DFT results

rev-vdW-DF2 run on (CH3)3CNH2 adsorbed on Ru(0001) precovered with 1.3 dmpd per nm², 1.59 nm² cell, dmpd: 2,4-dimethylpentadienyl finished: shortest bond from adsorbate N to surface Ru = 2.25 Å, longest C-C bond length within the adsorbate = 1.54 Å, C-N bond length within the adsorbate = 1.50 Å